[LDA] YScN2 (R-3m, No. 166), point defect V_Y (q = 0), 28-atom simulation cell (remark: doubtful: the moment doesn't fit the electron count, so bands are partly filled on this k-mesh): total spin moment m_s of the cell = 0.727 μ_B, largest on-site spin moment = 0.101 μ_B
[r²SCAN] Cd2Zn2SSe3 (R3m, No. 160), point defect As_Se (next to 4 Zn), 1/12 substitution (remark: doubtful: the moment doesn't fit the electron count, so bands are partly filled on this k-mesh): total spin moment m_s of the cell = 0.556 μ_B, largest on-site spin moment = 0.127 μ_B
[r2SCAN+rVV10] Mg6IrBi2 (P31m, No. 157), point defect Mn_Ir, 1/6 substitution (remark: doubtful): total spin moment m_s of the cell = 3.381 μ_B
[LDA] LiC2O2 (C2/m, No. 12), point defect P_C (site 2 of 2), 1/20 substitution: total spin moment m_s of the cell = 1 μ_B, largest on-site spin moment = 0.182 μ_B
[TASK] In2AlP2As (P3m1, No. 156), point defect Cd_In (site 1 of 4), 1/16 substitution (remark: doubtful: the moment doesn't fit the electron count, so bands are partly filled on this k-mesh): total spin moment m_s of the cell = 0.555 μ_B, largest on-site spin moment = 0.066 μ_B
[PBEsol+U] Sr3HfFe2O9 (P-3m1, No. 164), point defect Mn_Fe, 1/6 substitution: total spin moment m_s of the cell = 23 μ_B
[BEEF-vdW] Li2Cu2TeO6 (C2/m), Na substituting for Li, 1 in 8: total spin moment m_s of the cell = 0.000 μ_B, largest on-site spin moment = 0.554 μ_B
[r2SCAN+D3(BJ)] WMoSSe3 (Pmm2, No. 25), point defect P_S, 1/8 substitution (remark: doubtful): total spin moment m_s of the cell = 0.250 μ_B, largest on-site spin moment = 0.047 μ_B
[r²SCAN] Cu3V2O8 (P-1, No. 2), point defect Ge_V, 1/4 substitution (remark: doubtful: two programs disagree under PBEsol): total spin moment m_s of the cell = 5 μ_B
[r2SCAN+rVV10] MoNi7 (Fm-3m, No. 225), point defect Mo_Ni (q = 0) (next to 12 Ni), 32-atom simulation cell (remark: doubtful): total spin moment m_s of the cell = 7.161 μ_B
[r²SCAN] MnS (I-4m2, No. 119), point defect In_Mn, 1/16 substitution: total spin moment m_s of the cell = 4 μ_B, largest on-site spin moment = 4.277 μ_B
[DD-RSH-CAM] Ga2Al4N3P3 (Cm, No. 8), point defect V_Al (q = 0) (site 4 of 4), 48-atom simulation cell (remark: doubtful): total spin moment m_s of the cell = 0.000 μ_B, largest on-site spin moment = 0.000 μ_B
[r2SCAN+D3(BJ)-ATM] Mg2PN3 (Cmc21), Sb substituting for Mg, 12.5% Sb: total spin moment m_s of the cell = 1 μ_B, largest on-site spin moment = 0.170 μ_B
[vdW-DF2] CsHS2O7 (P-1, No. 2), point defect N_O (site 7 of 7), 1/28 substitution: total spin moment m_s of the cell = 1.003 μ_B, largest on-site spin moment = 0.474 μ_B
[LDA] KCuS (P6_3/mmc, No. 194), point defect Cu_S (q = 0), 24-atom simulation cell (remark: doubtful): total spin moment m_s of the cell = 0.000 μ_B, largest on-site spin moment = 0.000 μ_B
[r2SCAN+D3(BJ)-ATM] Mg4STe3 (Pmm2), As substituting for S, 1 in 4: total spin moment m_s of the cell = 1 μ_B, largest on-site spin moment = 0.445 μ_B
[r²SCAN] chalcopyrite AgGaS2 (I-42d), Fe substituting for Ga, 1 in 8: total spin moment m_s of the cell = 5.001 μ_B, largest on-site spin moment = 3.669 μ_B
[PBEsol+D3(BJ)] ringwoodite (Mg2SiO4), point defect Bi_Mg, dopant: Bi, 25% (remark: doubtful: the moment doesn't fit the electron count, so bands are partly filled on this k-mesh): total spin moment m_s of the cell = 0.782 μ_B, largest on-site spin moment = 0.332 μ_B
[r²SCAN] Sb4Te3 (R-3m, No. 166), point defect Nb_Sb (6-fold site), 1/28 substitution (remark: doubtful: the moment doesn't fit the electron count, so bands are partly filled on this k-mesh): total spin moment m_s of the cell = 2.5 μ_B, largest on-site spin moment = 1.723 μ_B
[r²SCAN] SrSiO3 (Pm-3m), Er substituting for Sr, 12.5% Er (remark: doubtful): total spin moment m_s of the cell = 2.518 μ_B, largest on-site spin moment = 2.509 μ_B
[r²SCAN] La2YLuO6 (R3), neutral La vacancy (site 1 of 2), 30-atom cell: total spin moment m_s of the cell = 3 μ_B, largest on-site spin moment = 0.473 μ_B
[WC] 8H-SiC (P6_3mc, No. 186), point defect Se_C (site 4 of 4), dopant: Se, 12.5% (remark: doubtful): total spin moment m_s of the cell = 0.157 μ_B, largest on-site spin moment = 0.050 μ_B
[r²SCAN] K2TlGaF6 (R-3, No. 148), point defect Se_F, 1/18 substitution: total spin moment m_s of the cell = 1 μ_B, largest on-site spin moment = 0.496 μ_B
[PBEsol] wurtzite ZnSe (P63mc), Ta substituting for Zn, 1 in 24 (remark: doubtful: the moment doesn't fit the electron count, so bands are partly filled on this k-mesh): total spin moment m_s of the cell = 2.75 μ_B, largest on-site spin moment = 1.310 μ_B